Calculated properties

amorphous HfO<sub>2</sub> surface at a coverage of 6.7 F atoms per nm², surface Hf atom (bonded to 3 O and 4 F, and to O of the adsorbate; 2.7 Å below the adsorbate-free surface's top heavy atom) beside intact adsorbed N2O, adsorbed at a surface density of 0.84 × 10¹⁴ per cm² by HSE06 ΔSCF on r2SCAN+rVV10 geometries (remark: its lab check passed, but had no case like this; one small patch, and a learned potential made the glass; the surface is metastable, as it has a lower form; its calibration, in a metal, may not carry over; less sure for a transition metal in a compound) => core-level Hf 4f7/2 binding energy (from the vacuum level of the adsorbate-free surface, calibrated to one measured line) 22.86 eV